At the DFT-HSE06 level, the (100) surface of Mg2RuO4 (P4122) (ending in half a plane of O over 2 Mg, from the bulk band edges) shows an ionization potential of 4.33 eV.
At the DFT-HSE06 level, tetragonal ordered Cu2Cd0.5Zn0.5SnS4 (001) (P-42m) (outermost layer a half-occupied layer of Cu, subsurface 2 S and CdSn, from the bulk band edges) shows an ionization potential of 5.53 eV.
At the DFT-HSE06 level, tetragonal ordered Hg0.25Cd0.75Te (114) (P-4m2) (outermost layer HgCd3Te4, subsurface HgCd3Te4, from the bulk band edges) shows an ionization potential of 5.60 eV.
At the DFT-r2SCAN level, olivine Mn2GeS4 (110) (outermost layer 2 S, subsurface GeS2, from the bulk band edges) shows an ionization potential of 5.58 eV.
According to DFT-HSE06, orthorhombic ordered MgSe0.75S0.25 (100) (Pmn2_1) (outermost layer Mg2SeS, subsurface Mg2Se2, from the bulk band edges) has an ionization potential of 6.84 eV.
According to r²SCAN+U, monoclinic Ni3Se4O10Cl2 (021) (C2/m) (outermost layer O (out of SeO), subsurface Se (out of SeO) and NiO2Cl, from the bulk band edges) has an ionization potential of 6.71 eV.
At the r²SCAN+rVV10 level, triclinic C18H32MnN2O8P2 (001) (P-1) (outermost layer H, subsurface CH4, C3H2 (out of C3H3), 2 H (out of H2N), PO (out of HPO) and O, from the bulk band edges) shows an ionization potential of 4.70 eV.
According to DFT-HSE06, monoclinic thorium titanate (111) (C2/c) (outermost layer O, subsurface O and TiO2, from the bulk band edges) has an ionization potential of 8.00 eV.
According to DFT-r2SCAN, the (001) facet of reidite (zirconium silicate) (I4_1/a) (outermost layer 2 O, subsurface ZrSi, from the bulk band edges) has an ionization potential of 7.92 eV.
At the DFT-HSE06 level, the (011) surface of CuMnCrO4 (Imma) (ending in Cu over 3 O, from the bulk band edges) shows an ionization potential of 6.98 eV.
At the DFT-HSE06 level, orthorhombic KN3H8 (100) (C222_1) (outermost layer a half-occupied layer of K, subsurface 2 H, from the bulk band edges) shows an ionization potential of 3.83 eV.
According to r²SCAN+rVV10, orthorhombic NbAg3Se2S2 (111) (Cmm2) (outermost layer Ag (out of Ag2Se), subsurface S, from the bulk band edges) has an ionization potential of 4.78 eV.
At the DFT-r2SCAN level, half-Heusler RhTiSb (111) (outermost layer Sb, subsurface Rh, from the bulk band edges) shows an ionization potential of 4.90 eV.
At the DFT-r2SCAN level, cubic BiGa8As7 (100) (F-43m) (outermost layer a half-occupied layer of Ga, subsurface BiAs3, 4 Ga and 4 As, from the bulk band edges) shows an ionization potential of 4.17 eV.
According to DFT-r2SCAN, monoclinic PtCuSr3O6 (001) (C2/c) (outermost layer a half-occupied layer of O, subsurface a half-occupied layer of Pt, O, a half-occupied layer of O and Sr, from the bulk band edges) has an ionization potential of 4.96 eV.
At the DFT-HSE06 level, anti-Ruddlesden–Popper Ca4As2O (103) (I4/mmm) (outermost layer a half-occupied layer of Ca, subsurface As, from the bulk band edges) shows an ionization potential of 2.41 eV.
According to DFT-r2SCAN, the (011) surface of NaTbP2S6 (P-1) (ending in S over Na, from the bulk band edges) (remark: 4f levels left out) has an ionization potential of 6.07 eV.
According to r²SCAN+rVV10, orthorhombic ScCuBaTe3 (001) (Cmcm) (outermost layer a half-occupied layer of BaCuTe, subsurface Te, from the bulk band edges) has an ionization potential of 4.14 eV.
According to r²SCAN+rVV10, monoclinic CuYCaTe3 (100) (P2_1/m) (outermost layer CuTe, subsurface Ca, from the bulk band edges) has an ionization potential of 5.87 eV.
According to DFT-HSE06, brownmillerite barium indate (110) (outermost layer a half-occupied layer of In, subsurface BaO, from the bulk band edges) has an ionization potential of 4.36 eV.
According to DFT-r2SCAN, the (100) surface of TiGe2O6 (C2/c) (ending in O over Ti, from the bulk band edges) has an ionization potential of 8.46 eV.
At the r²SCAN+U level, monoclinic FeK3O3 (001) (C2/m) (outermost layer a half-occupied layer of K, subsurface K, from the bulk band edges) (remark: The ionisation energy lies outside the usual range, so it may be wrong) shows an ionization potential of 1.72 eV.
At the DFT-r2SCAN level, the (101) surface of NaBC4O8 (Cmcm) (ending in half a plane of O over half a plane of O, half a plane of C, half a plane of NaB, half a plane of C, half a plane of O, half a plane of O and 2 O, from the bulk band edges) shows an ionization potential of 8.09 eV.
At the DFT-HSE06 level, orthorhombic Ba3BPS7 (001) (Pnma) (outermost layer 2 S, subsurface P, from the bulk band edges) shows an ionization potential of 6.23 eV.
At the DFT-HSE06 level, the (100) surface of K2FeP2O7 (P-421m) (ending in O over K, from the bulk band edges) shows an ionization potential of 5.85 eV.
According to r²SCAN+rVV10, rhombohedral ordered Sr0.5Ca0.5Te (10-14) (R-3m) (outermost layer SrCaTe2, subsurface SrCaTe2, from the bulk band edges) has an ionization potential of 4.74 eV.
According to DFT-HSE06, orthorhombic WY3O7 (110) (C222_1) (outermost layer a half-occupied layer of O, subsurface 3 O, from the bulk band edges) has an ionization potential of 4.66 eV.
At the DFT-r2SCAN level, the (101) surface of Sr2MgRhO6 (I4/m) (ending in half a plane of Mg over O, from the bulk band edges) shows an ionization potential of 4.49 eV.
According to DFT-HSE06, trigonal MnZnS2 (11-20) (P3m1) (outermost layer MnZnS2, subsurface MnZnS2, from the bulk band edges) has an ionization potential of 6.65 eV.
According to DFT-HSE06, A-type yttria (0001) (P-3m1) (outermost layer O, subsurface Y, from the bulk band edges) has an ionization potential of 7.13 eV.
According to DFT-r2SCAN, rhombohedral Sc3MnAg3S8 (0001) (R-3m) (outermost layer a half-occupied layer of Ag, subsurface 4 S, from the bulk band edges) has an ionization potential of 4.53 eV.
According to r²SCAN+U, β-manganese tetraborate (010) (outermost layer O, subsurface 2 B, Mn, 4 O and 2 O, from the bulk band edges) has an ionization potential of 6.16 eV.